crystal & system & theory & remark & result \\
\hline
bare TiN(100) & ordered monolayer of the thiol C6HF5S (R-SH → RS* + ½ H2, R = pentafluorophenyl), 3.74 molecules per nm², 2 per cell & BEEF-vdW on rev-vdW-DF2 geometries & not checked against measurements & SAM formation energy per molecule vs the unfunctionalized surface and gas-phase precursor (negative if exothermic) -1.37 eV; substrate work function before coating 3.15 eV \\
Si(111), with one H on each top Si atom & ordered monolayer of the alkene C9H10 (Si-H* + R-CH=CH2 → Si-CH2CH2R*, R = benzyl), 3.13 molecules per nm², 2 per cell & optB88-vdW on rev-vdW-DF2 geometries & not checked against measurements & SAM formation energy per molecule vs the unfunctionalized surface and gas-phase precursor (negative if exothermic) -1.96 eV \\
bare rutile SnO2(110) & ordered monolayer of the phosphonic acid C11H26NO3P (R-PO(OH)2 → RPO3H* + H*, R = 11-aminoundecyl, H* on a surface anion), 3.11 molecules per nm², 2 per cell & optB88-vdW on rev-vdW-DF2 geometries & not checked against measurements; sensitive to the slab's thickness; a proton has passed between the heads, so the equation gives their average form & SAM formation energy per molecule vs the unfunctionalized surface and gas-phase precursor (negative if exothermic) -4.72 eV \\
clean Ni(111) single-crystal surface & ordered monolayer of the alkyne C8H6 (R-C≡CH → RCC* + ½ H2, R = phenyl), surface density 3.85 molecules per nm², 2 in each cell & optB88-vdW on rev-vdW-DF2 geometries & not checked against measurements & SAM formation energy per molecule vs the unfunctionalized surface and gas-phase precursor (negative if exothermic) -2.17 eV \\